rutile (titanium(IV) oxide), technetium dopant on a titanium site (Tc_Ti), charge 0, spin 3/2, about D2h symmetry, nucleus: Tc with 6 O at 1.99 to 2.00 Å, part of the defect and with the most spin by DD-PBE0 on HSE06 geometries (remark: not checked against measurements) => quadrupole coupling eQVzz/h of ⁹⁹Tc -6.99 MHz